Calculated properties

Q: What does DD-RSH-CAM give for Y on Si's site in 4H-SiC (P63mc) (on the 2a site with 4 C neighbours at a mean 1.88 Å)?
A: The r_min(Y–C), charge state q = +1 is 2.21 Å, the displacement of Y from the lattice site in charge state +1 is 0.23 Å, the r_min(Y–C), charge state q = 0 is 2.20 Å, the displacement of Y from the lattice site in charge state 0 is 0.20 Å, the r_min(Y–C), charge state q = -1 is 2.20 Å and the displacement of Y from the lattice site in charge state -1 is 0.08 Å.